PbZrO3 (Amm2), at 1.5 GPa
functional: DFT (PBEsol)
calculated band gap: 2.6 eV

HfTiNb2N4 (P2/m), [001] axis strained uniaxially by +1%
functional: LAK
calculated band gap: 0.0 eV

CaCl2 (R-3m)
functional: DFT (PBE)
calculated band gap: 5.2 eV
lab value: CaCl2 (Pnnm): band gap = 10.5 eV (single crystal, XPS and quantum yield)

monoclinic HfO2 (P2_1/c)
functional: PW91
calculated band gap: 3.9 eV
lab value: band gap = 5.7 eV (monoclinic)

ZrO2 (P4_2/nmc)
functional: HSE06@PBE
calculated band gap: 6.1 eV
lab value: band gap = 5.8 eV (tetragonal)

K2TaNbO6 (R3m), +1.5% (0001) biaxial strain
functional: PW91
calculated band gap: 2.3 eV
lab value: unstrained KTa0.5Nb0.5O3 (alloy): band gap = 3.6 eV

cubic perovskite BaTiO3, -2% (001) biaxial strain
functional: GW (G0W0@PBE)
calculated band gap: 3.0 eV
lab value: unstrained BaTiO3 (Pm-3m): band gap = 3.41 eV (thermal gap from high-temperature equilibrium conductivity (above 600 C), conductivity minimum vs PO2)

Mg2TiSiO6 (R3), at 3 GPa
functional: r2SCAN0
calculated band gap: 6.2 eV